Computed values

Within r2SCAN+D3(BJ)-ATM, P substituting for O in Zr6NO (space group P-31c) (1 in 4) is found to have a density of states within about 0.4 eV of the Fermi level of 0.627 states/eV per atom.
Within DFT (r2SCAN), neutral antisite Ir on the Y sublattice in Y₂IrNi (space group P4/mmm) (32-atom cell) is found to have a density of states within about 0.4 eV of the Fermi level of 0.636 states/eV per atom.
Substitutional Ag on the Sn site in IrSn₂ (space group Fm3̄m) (1 in 16) was studied in HSE12, where its density of states within about 0.4 eV of the Fermi level equals 0.383 states/eV per atom.
Sc₆IrAg₅ (space group Cmmm) was studied in DFT (r2SCAN), where its density of states within about 0.4 eV of the Fermi level equals 0.727 states/eV per atom.